Computed values

* alpha-quartz silicon dioxide, sodium interstitial paired with carbon incorporated on the silicon sublattice (Na$_{\mathrm{i}}$–C$_{\mathrm{Si}}$), in the q = +1 charge state: DFT (r2SCAN) (remark: such values missed their lab check) initial-state chemical shift of the oxygen 1s binding energy for one atom 2.9 Å from the centre of the defect, referenced to the perfect lattice 1.31 eV, initial-state chemical shift of the oxygen 1s binding energy for one atom 3.0 Å from the centre of the defect, referenced to the perfect lattice 1.15 eV, initial-state chemical shift of the oxygen 1s binding energy for one atom 3.3 Å from the centre of the defect, referenced to the perfect lattice 1.26 eV, initial-state chemical shift of the silicon 2p binding energy for one atom 3.4 Å from the centre of the defect, referenced to the perfect lattice 1.05 eV, initial-state chemical shift of the oxygen 1s binding energy for one atom 3.5 Å from the centre of the defect, referenced to the perfect lattice 1.25 eV, initial-state chemical shift of the silicon 2p binding energy for one atom 3.7 Å from the centre of the defect, referenced to the perfect lattice 0.94 eV
* InGaZnO4 (P2/m), vacancy of Zn next to interstitial H, Ga and Zn ordered in rows, charge -1: DFT (r2SCAN) (remark: such values missed their lab check) initial-state chemical shift of the oxygen 1s binding energy for one atom 1.4 Å from the centre of the defect, referenced to the perfect lattice 0.71 eV, initial-state chemical shift of the oxygen 1s binding energy for one atom 2.1 Å from the centre of the defect, referenced to the perfect lattice -1.03 eV, ΔE$_B$(O 1s) relative to the perfect crystal (initial state, mean of 2 atoms 2.2 Å from the defect centre) -1.03 eV, initial-state chemical shift of the oxygen 1s binding energy for one atom 3.0 Å from the centre of the defect, referenced to the perfect lattice -0.90 eV
* monoclinic hafnium dioxide, hafnium vacancy paired with tungsten incorporated on the hafnium sublattice (VHf–WHf), in the q = -2 charge state: DFT (r2SCAN) (remark: such values missed their lab check) O 1s binding energy shift from the defect-free crystal in the initial-state approximation, for one atom 3.2 Å from the defect centre (lower value of 2 site types at this distance) -1.00 eV, O 1s BE shift vs. defect-free bulk in the initial-state approximation (single atom 3.2 Å from the defect centre, higher-valued of 2 environments at this distance) -0.27 eV, initial-state chemical shift of the oxygen 1s binding energy for one atom 3.4 Å from the centre of the defect, referenced to the perfect lattice -0.16 eV, initial-state chemical shift of the oxygen 1s binding energy for one atom 3.5 Å from the centre of the defect, referenced to the perfect lattice -1.17 eV, initial-state chemical shift of the oxygen 1s binding energy for one atom 3.8 Å from the centre of the defect, referenced to the perfect lattice -0.06 eV, initial-state chemical shift of the oxygen 1s binding energy for one atom 4.0 Å from the centre of the defect, referenced to the perfect lattice -1.16 eV
* monoclinic ZrO2 (P21/c), Ge on Zr's site next to interstitial O, charge +2, on the O site with 3 Zr at 2.05 to 2.16 Å: DFT (r2SCAN) (remark: such values missed their lab check) O 1s binding energy shift from the defect-free crystal in the initial-state approximation, for one atom 3.0 Å from the defect centre (lower value of 2 site types at this distance) 0.22 eV, O 1s BE shift vs. defect-free bulk in the initial-state approximation (single atom 3.0 Å from the defect centre, higher-valued of 2 environments at this distance) 3.22 eV, initial-state chemical shift of the oxygen 1s binding energy for one atom 3.1 Å from the centre of the defect, referenced to the perfect lattice 0.39 eV, initial-state chemical shift of the oxygen 1s binding energy for one atom 3.2 Å from the centre of the defect, referenced to the perfect lattice 0.17 eV, initial-state chemical shift of the oxygen 1s binding energy for one atom 3.7 Å from the centre of the defect, referenced to the perfect lattice 0.98 eV
* α-aluminium oxide (R$\bar{3}$c), gallium incorporated on the aluminum sublattice paired with fluorine incorporated on the oxygen sublattice (GaAl–FO), in the q = +1 charge state: DFT (r2SCAN) (remark: such values missed their lab check) O 1s BE shift vs. defect-free bulk in the initial-state approximation (single atom 3.2 Å from the defect centre, higher-valued of 2 environments at this distance) 0.56 eV, ΔE$_B$(O 1s) relative to the perfect crystal (initial state, mean of 2 atoms 3.6 Å from the defect centre) 0.41 eV, initial-state chemical shift of the oxygen 1s binding energy for one atom 3.7 Å from the centre of the defect, referenced to the perfect lattice 0.43 eV